GFN1-xTB (tight binding) run on hexagonal titanium monosulfide (space group No. 187), shear strain of +2.25% between the [11̄00] and [0001] directions (remark: without LO-TO splitting) finished: highest zone-center phonon frequency = 292 cm⁻¹
LAK run on L12 Pd₃Ag, (001) plane strained biaxially by -1.5% finished: density of states within about 0.2 eV of the Fermi level = 0.961 states/eV per atom